PBEsol gives a L21 SnPd₂Hf(1 1 0) slab (slab thickness = 9.2 Å) a work function of 4.3 eV.

HSEsol gives a (001) film of MnSi2 (about 15 Å thick, with Sn for the outermost Si) (remark: doubtful) a work function of 4.8 eV.

HSE06+D3(BJ) predicts that a 2D sheet of tetragonal vanadium telluride VTe₄ (space group P4/nbm) (number of layers: 1) has a work function of 5.2 eV.

r²SCAN gives a FeSi-type AlPt(0 0 1) slab (slab thickness = 4.9 Å) a work function of 4.8 eV.